one Cu atom on free-standing monolayer 1H-WSe2 with a vacancy of one W and all its six Se neighbours by r2SCAN+rVV10 (remark: this method missed its lab check; the empty opening is metastable) -> depth of the deepest binding site below the free-atom energy (positive if bound) 4.63 eV, lowest-energy-site energy with respect to bulk copper -0.49 eV, energy at the global minimum site vs. adatom on the pristine sheet -3.31 eV
one K atom on suspended single-layer 1H-WS₂ with a pair of neighbouring V_S in the upper face by RPBE on r2SCAN+rVV10 geometries (remark: the same calculation in r2SCAN+rVV10 missed its lab check) -> depth of the deepest binding site below the free-atom energy (positive if bound) 2.16 eV, relative energy of the permeation transition state (reference: isolated atom) 8.22 eV, energy at the global minimum site vs. adatom on the pristine sheet -1.41 eV, saddle-point energy for permeation through the sheet, relative to an adatom on the pristine sheet 8.97 eV
one Cu adatom on free-standing monolayer h-BN with a four-atom hole (one N and its three neighbours) whose 6 rim atoms each carry one H by HSE06+rVV10 on r2SCAN+rVV10 geometries (remark: the same calculation in r2SCAN+rVV10 missed its lab check) -> depth of the deepest binding site below the free-atom energy (positive if bound) 0.31 eV, relative energy of the permeation transition state (reference: isolated atom) 0.40 eV, energy at the global minimum site vs. adatom on the pristine sheet -0.05 eV, saddle-point energy for permeation through the sheet, relative to an adatom on the pristine sheet 0.66 eV
one Ag atom on free-standing pristine monolayer 1H-WSe2, at 2% biaxial tension by RPBE on r2SCAN+rVV10 geometries (remark: the same calculation in r2SCAN+rVV10 missed its lab check) -> depth of the deepest binding site below the free-atom energy (positive if bound) 0.07 eV, relative energy of the permeation transition state (reference: isolated atom) 3.90 eV